{"formula": "GeSiS4", "sg": "I-4", "case": "+2.4% uniaxial strain along [110]", "xc": "WC", "E(ε) − E(0) [meV atom⁻¹]": 0.716, "uniaxial stress σ (positive in tension) [GPa]": 0.425}
{"formula": "Nb4AsP3", "sg": "Pmm2, No. 25", "case": "-0.75% uniaxial deformation along [010]", "xc": "SevenNet-l3i5 (machine-learned potential)", "E(ε) − E(0) [meV atom⁻¹]": 0.584, "uniaxial stress σ (positive in tension) [GPa]": -1.496}
{"formula": "TiSiO4", "sg": "I-4, No. 82", "case": "under biaxial strain of -0.5% in the (110) plane", "xc": "rigid-ion Morse (force field)", "E(ε) − E(0) [meV atom⁻¹]": 0.279, "mean in-plane stress σ∥ (positive = tensile) [GPa]": -0.445}
{"formula": "Ga3InSb4", "sg": "Pmm2, No. 25", "case": "under +5.4% shear between [001] and [100]", "xc": "GGA-PBE", "E(ε) − E(0) [meV atom⁻¹]": 9.087, "τ [GPa]": 1.748}
{"formula": "TiHfSr2O6", "sg": "I4/m, No. 87", "case": "(001) biaxial strain, ε∥ = +3%, ε⊥ = 0", "xc": "GGA-PBEsol", "E(ε) − E(0) [meV atom⁻¹]": 24.41, "mean in-plane stress σ∥ (positive = tensile) [GPa]": 10.03}
{"formula": "Bi2Sb2Se3Te3", "sg": "R3m, No. 160", "case": "+1% uniaxial deformation along [11-20]", "xc": "PBE+D3(BJ)", "E(ε) − E(0) [meV atom⁻¹]": 0.525, "uniaxial stress σ (positive in tension) [GPa]": 0.574}
{"formula": "CdMgSSe", "sg": "Pmm2, No. 25", "case": "under biaxial strain of -3% in the (001) plane", "xc": "GGA-PBEsol", "E(ε) − E(0) [meV atom⁻¹]": 6.862, "mean in-plane stress σ∥ (positive = tensile) [GPa]": -1.492}
{"formula": "NbZr4HfN6", "sg": "Cm, No. 8", "case": "under biaxial strain of -1.5% in the (001) plane", "xc": "PET-MAD-S 1.6 (machine-learned potential)", "E(ε) − E(0) [meV atom⁻¹]": 8.324, "mean in-plane stress σ∥ (positive = tensile) [GPa]": -7.662}
{"formula": "Ag3Ir3Mo2W4", "sg": "Pm, No. 6", "case": "under biaxial strain of -2% in the (001) plane", "xc": "PET-OMAD-S (machine-learned potential)", "E(ε) − E(0) [meV atom⁻¹]": 17.33, "mean in-plane stress σ∥ (positive = tensile) [GPa]": -8.852}
{"formula": "MoW2Ta2", "sg": "I4mm, No. 107", "case": "under biaxial strain of +1% in the (001) plane", "xc": "EAM (force field)", "E(ε) − E(0) [meV atom⁻¹]": 3.828, "mean in-plane stress σ∥ (positive = tensile) [GPa]": 3.677}
{"formula": "Sc2O3", "sg": "R-3c, No. 167", "case": "-3% uniaxial deformation along [1-100]", "xc": "r²SCAN", "E(ε) − E(0) [meV atom⁻¹]": 8.053, "uniaxial stress σ (positive in tension) [GPa]": -7.337}
{"formula": "Zn2NaKF6", "sg": "Fm-3m, No. 225", "case": "-3% uniaxial deformation along [001]", "xc": "SevenNet-l3i5 (machine-learned potential)", "E(ε) − E(0) [meV atom⁻¹]": 4.430, "uniaxial stress σ (positive in tension) [GPa]": -3.573}
{"formula": "CoPdSe2", "sg": "R-3m, No. 166", "case": "under biaxial strain of +2.4% in the (0001) plane", "xc": "PET-OMat-S (machine-learned potential)", "E(ε) − E(0) [meV atom⁻¹]": 6.351, "mean in-plane stress σ∥ (positive = tensile) [GPa]": 2.173}
{"formula": "MoW3S2Se6", "sg": "P3m1, No. 156", "case": "under biaxial strain of +0.8% in the (0001) plane", "xc": "GFN1-xTB (tight binding)", "E(ε) − E(0) [meV atom⁻¹]": 1.441, "mean in-plane stress σ∥ (positive = tensile) [GPa]": 1.534}
{"formula": "Zn9Cd", "sg": "Amm2, No. 38", "case": "(001) biaxial strain, ε∥ = +1.5%, ε⊥ = 0", "xc": "GGA-PBEsol", "remark": "doubtful", "E(ε) − E(0) [meV atom⁻¹]": 3.251}
{"formula": "LiNbO3", "sg": "P4mm", "case": "+1.12% shear strain between [001] and [110]", "xc": "revPBE", "remark": "doubtful: it relaxed to a cell whose proportions differ from the given one's by over 8%", "E(ε) − E(0) [meV atom⁻¹]": 0.114, "τ [GPa]": 0.237}
{"formula": "SnGa8GeO16", "sg": "P-1, No. 2", "case": "(010) biaxial strain, ε∥ = -3%, ε⊥ = 0", "xc": "MACE-MPA-0+D3(BJ) (machine-learned potential)", "E(ε) − E(0) [meV atom⁻¹]": 26.71, "mean in-plane stress σ∥ (positive = tensile) [GPa]": -13.27}
{"formula": "Ni3Pt3Fe2", "sg": "Cmmm, No. 65", "case": "-3% uniaxial deformation along [010]", "xc": "EAM (force field)", "E(ε) − E(0) [meV atom⁻¹]": 2.658, "uniaxial stress σ (positive in tension) [GPa]": -2.145}
{"formula": "ZrCo2Si6", "sg": "P-3m1, No. 164", "case": "under biaxial strain of +2% in the (11-20) plane", "xc": "PET-OMAD-S (machine-learned potential)", "E(ε) − E(0) [meV atom⁻¹]": 8.906, "mean in-plane stress σ∥ (positive = tensile) [GPa]": 4.829}
{"formula": "AlYO3", "sg": "Pnma, No. 62", "case": "-2% uniaxial deformation along [001]", "xc": "PET-OMat-S (machine-learned potential)", "E(ε) − E(0) [meV atom⁻¹]": 3.577, "uniaxial stress σ (positive in tension) [GPa]": -5.447}
{"formula": "HfSnSiO6", "sg": "P2, No. 3", "case": "+2% axial strain along [010] at fixed cross-section", "xc": "GGA-PBEsol", "E(ε) − E(0) [meV atom⁻¹]": 2.532, "uniaxial stress σ (positive in tension) [GPa]": 2.036}
{"formula": "TiSiC2", "sg": "P3m1, No. 156", "case": "under biaxial strain of +1.6% in the (0001) plane", "xc": "PET-OMAD-S (machine-learned potential)", "E(ε) − E(0) [meV atom⁻¹]": 6.221, "mean in-plane stress σ∥ (positive = tensile) [GPa]": 5.157}
{"formula": "rutile TiO2", "case": "under biaxial strain of -2.4% in the (100) plane", "xc": "PET-OMAD-S (machine-learned potential)", "E(ε) − E(0) [meV atom⁻¹]": 11.55, "mean in-plane stress σ∥ (positive = tensile) [GPa]": -7.399}
{"formula": "FeNi3", "sg": "R-3m, No. 166", "case": "under biaxial strain of +2% in the (0001) plane", "xc": "EAM (force field)", "E(ε) − E(0) [meV atom⁻¹]": 9.107, "mean in-plane stress σ∥ (positive = tensile) [GPa]": 6.200}
{"formula": "Ga4ZnCdO8", "sg": "C2/m, No. 12", "case": "(001) biaxial strain, ε∥ = +1%, ε⊥ = 0", "xc": "GFN1-xTB (tight binding)", "E(ε) − E(0) [meV atom⁻¹]": 1.551, "mean in-plane stress σ∥ (positive = tensile) [GPa]": 2.113}
{"formula": "Ru2IrNi2Al5", "sg": "P4mm", "case": "+2.25% biaxial strain in the (001) plane", "xc": "MACE-MPA-0 (machine-learned potential)", "E(ε) − E(0) [meV atom⁻¹]": 13.73, "mean in-plane stress σ∥ (positive = tensile) [GPa]": 7.297}
{"formula": "ZrHfO4", "sg": "Pc, No. 7", "case": "under biaxial strain of -1.5% in the (001) plane", "xc": "rVV10", "E(ε) − E(0) [meV atom⁻¹]": 7.668, "mean in-plane stress σ∥ (positive = tensile) [GPa]": -6.778}
{"formula": "VPbS2", "sg": "P63/mmc", "case": "-3% biaxial strain in the (11-20) plane", "xc": "r²SCAN", "E(ε) − E(0) [meV atom⁻¹]": 24.20, "mean in-plane stress σ∥ (positive = tensile) [GPa]": -6.446}
{"formula": "Mg2AuAg", "sg": "Fm-3m", "case": "-3% biaxial strain in the (111) plane", "xc": "LDA", "remark": "doubtful", "E(ε) − E(0) [meV atom⁻¹]": 20.34}
{"formula": "WRu3O8", "sg": "P2/m", "case": "+4.5% biaxial strain in the (001) plane, other dimensions held", "xc": "PET-MAD-S 1.6 (machine-learned potential)", "E(ε) − E(0) [meV atom⁻¹]": 61.57, "mean in-plane stress σ∥ (positive = tensile) [GPa]": 19.00}
{"formula": "beta-Ga2O3", "sg": "C2/m, No. 12", "case": "under biaxial strain of +2% in the (001) plane", "xc": "MACE-MPA-0 (machine-learned potential)", "E(ε) − E(0) [meV atom⁻¹]": 8.339, "mean in-plane stress σ∥ (positive = tensile) [GPa]": 5.985}
{"formula": "Zr5CN4", "sg": "C2/m, No. 12", "case": "under biaxial strain of +2% in the (100) plane", "xc": "MACE-MPA-0 (machine-learned potential)", "E(ε) − E(0) [meV atom⁻¹]": 14.36, "mean in-plane stress σ∥ (positive = tensile) [GPa]": 8.996}